Calculated properties

compound & space group & functional & mean Bader basin volume (La) [Å³] & mean Bader basin volume (Ru) [Å³] & mean Bader basin volume (Al) [Å³] & mean Bader basin volume (Ge) [Å³] \\
\hline
LaRuAl4Ge2 & P4/mmm & DFT-r2SCAN & 22.5 & 38.2 & 8.6 & 27.7 \\